La<sub>2</sub>PbSnO<sub>6</sub> in R3 was studied in MACE-MPA-0 (machine-learned potential), where its elastic tensor component C<sub>44</sub> equals 37.04 GPa, its polycrystalline Poisson's ratio ν (Hill average) equals 0.354, its longitudinal sound velocity v<sub>l</sub> (polycrystalline) equals 4.554 km/s, its polycrystalline transverse sound velocity equals 2.168 km/s and its elastic-constant Debye temperature T<sub>D</sub> equals 284.0 K. Within optPBE-vdW, the (10-10) surface of Y6RuGa2 in P-62m (6.7 Å film) is found to have a calculated bandgap energy of 0.00 eV.